Computed values

HCOOH* → HCOO* + H* on Ir(111) with 2.5 nm⁻² of preadsorbed N,N'-dimethylacetamidinate (1.61 nm² cell, Me-amd: N,N'-dimethylacetamidinate) was studied in rev-vdW-DF2 (remark: this method missed its lab check on clean surfaces' barriers; the barrier may be too high, as the path starts above the reactants' lowest state; any barrier to entering the layer is left out), where its energy of the activated complex relative to the reactant in the gas phase equals -0.47 eV. A pair made of a N substitutional on C and a Mg substitutional on Si in 4H-SiC (in its lowest form at each charge) was studied in HSE06 (remark: not checked against measurements), where its thermodynamic transition level ε(0/-1) relative to the valence band maximum at a hydrostatic volumetric strain of -1.5% equals 0.757 eV, its thermodynamic transition level ε(0/-1) relative to the valence band maximum at a hydrostatic volumetric strain of +1.5% equals 0.751 eV, its Fermi level above E_V at which the stable charge state changes between 0 and -1, with -2% biaxial strain in the (001) plane equals 0.736 eV, its Fermi level above E_V at which the stable charge state changes between 0 and -1, with +2% biaxial strain in the (001) plane equals 0.635 eV, its Fermi level above E_V at which the stable charge state changes between 0 and -1, for the lowest-energy defect orientation at -1% strain under uniaxial stress along [100] equals 0.739 eV and its Fermi level above E_V at which the stable charge state changes between 0 and -1, for the lowest-energy defect orientation at +1% strain under uniaxial stress along [100] equals 0.736 eV. Within PBE0-D3(BJ) on r²SCAN+rVV10 geometries, the reaction Si-OH + CH3OH → Si-OCH3 + H2O of one molecule with one Si-OH bond in amorphous SiO2 network averaging 1/6 OH group per Si atom (model stoichiometry Si36O75H6) (at one 1.61 Å bond picked as typical, with the attacked Si bonded to 4 O, and the leaving O to 1 H and 1 Si at an angle of 122° to the bond) (remark: barely checked against measurements; the glass is a bond-switching model; probably about 0.2 eV too low, to judge by coupled cluster on molecules; the highest of 2 saddles) is found to have an E_TS (vs. free gas + empty glass) of 1.16 eV and an activation barrier ΔE‡ referenced to the molecule's most stable precursor state at the bond of 1.19 eV. Within r2SCAN, Fe on Hf's site in HfZrO4 in Pc (net spin 4 μB at charge +2 and 5 μB at charge +1, in a metastable form at charge +1) (remark: the same atoms are lower as another defect; a lower electronic state was found; the host also self-traps holes; from an extrapolated curve; such barriers missed their lab check, and real ones can be far lower) is found to have a hole capture barrier from Marcus theory (initial charge state +1) of 0.08 eV. A pair made of a La substitutional on Zr and a C substitutional on O in monoclinic ZrO2 in P2_1/c, no. 14 (charge +3, at a 3-fold site of O, C1 symmetry, local vibrational mode: the 2nd highest of 3, an asymmetric O-C-O stretch) was studied in r2SCAN (remark: its lab check passed, but had no case like this; the structure may be metastable in r2SCAN), where its harmonic vibrational frequency equals 1206 cm^-1 and its harmonic frequency with ¹³C substituted for ¹²C at the defect C atom equals 1176 cm^-1. Within rev-vdW-DF2, dissociation of adsorbed HCl into adsorbed Cl and H on Si-terminated NiSi2(111) precovered with 5.2 Cl per nm² (1.15 nm² cell) (remark: this method missed its lab check on clean surfaces' barriers; any barrier to entering the layer is left out) is found to have an energy of the activated complex relative to the reactant in the gas phase of 0.06 eV. Within harmonic transition-state theory on RPBE//rev-vdW-DF2, the reaction SiF3CH3* → CH3* + SiF3* on Mo/Si-terminated tetragonal MoSi2(110) (remark: DFT didn't follow the whole path) is found to have a common logarithm of the rate constant of the back reaction in s⁻¹ per site, at 300 °C and unit coverages of 1.4 and a log10 of the reaction probability per incident gas molecule at 300 °C of -17.1. CH2C(CH)CH2 adsorbed on the Hf/N termination of HfN(100) was studied in rev-vdW-DF2, where its shortest interfacial C–Hf bond, adsorbate C to surface Hf equals 2.36 Å, its largest C-H bond length inside the adsorbate equals 1.11 Å and its largest C-C bond length inside the adsorbate equals 1.50 Å.